| crystal | system | theory | remark | ⁹¹Zr hyperfine interaction tensor eigenvalue closest to zero [MHz] | ⁹¹Zr principal hyperfine coupling constant of intermediate magnitude [MHz] | largest-magnitude principal value of the ⁹¹Zr hyperfine tensor [MHz] |
|---|---|---|---|---|---|---|
| baddeleyite (zirconium oxide) | complex of Zr-site Ca and H at an interstitial site, charge 0, spin 1/2, about C1 symmetry, nucleus: Zr with 7 O at 2.05 to 2.32 Å, 2.14 Å from the atom with the most spin | HSE06 | this charge is never the stable one; the isotropic part is numerically unsure by about 3 MHz; the isotropic part lacks core polarization | 9.36 | 9.93 | 11.1 |